Simulation summary

DFT (PBEsol) predicts that LaAl2SnSi in Cmcm has a near-Fermi-level density of states (DOS, window half-width ≈ 0.4 eV) of 0.619 states/eV per atom and a highest Gamma-point phonon wavenumber of the calculated cell of 335.4 cm-1.
r2SCAN meta-GGA gives the (10-10) surface plane of Hf6GaBi2 in P-62m (t_film = 13.1 Å) a mean nearest-neighbour distance of 2.817 angstrom, a film thickness t from the outermost nuclear positions of 11.33 angstrom and a closest atom–atom distance of 2.664 angstrom.
r2SCAN meta-GGA gives the (110) surface plane of BaGeAs2 in I-42d (t_film = 15.8 Å) an E_vac − E_CBM of 3.05 eV.
PBEsol+D3 predicts that Sr2Bi2O2Se3 in C2/m has a calculated widest DOS gap near the Fermi level EF of 1.169 eV and a calculated energy separation between the highest filled and lowest empty states of 1.169 eV.
DFT (PBEsol) predicts that Sb substituting for Se (site 2 of 3) in a sheet of CuNb2Se6 (1 in 18) has an energy of substitution of 1.42 eV.
SevenNet-0 (machine-learned potential) gives FeBiO4 in I41md a volume per atom of 12.7 Å³ per atom.
DFT-LDA gives a F-on-O substitution (site 1 of 3) in NaH3N2C2O3 in P21/m (1 out of 12) a total spin moment ms of the cell of 1 μB and a maximum spin magnetic moment on a single atom of 0.549 μB.
HSE06 hybrid DFT predicts that neutral vanadium on the Nb site in NbV2Ga2 in P4/mbm (relative to the pure elements, supercell of 30 atoms) (remark: doubtful: it includes the strain energy of another functional's geometry) has an energy of formation of 0.58 eV.
r2SCAN meta-GGA predicts that bismuth phosphide (BiP) in P2/m has a near-Fermi-level density of states (DOS, window half-width ≈ 0.4 eV) of 0.146 states/eV per atom.
HSE06 hybrid DFT predicts that the (010) surface plane of Ga3NAsSb in Imm2 (t_film = 7.8 Å) (remark: doubtful: it includes the strain energy of another functional's geometry) has a γ_surf of 0.29 J m⁻².
r2SCAN meta-GGA gives the neutral Pt vacancy (next to 2 Fe, 7 Ni and 3 Pt) in Fe2Pt5Ni5 in C2/m (relative to the pure elements, supercell of 36 atoms) an energy of formation of 1.94 eV.
r2SCAN meta-GGA predicts that the (100) surface plane of LaPtBN in P4/nmm (t_film = 5.7 Å) has a calculated bandgap energy of 0.00 eV. In experiments on bulk LaPtBN (P4/nmm), the band gap is 0 eV (a metal, no gap).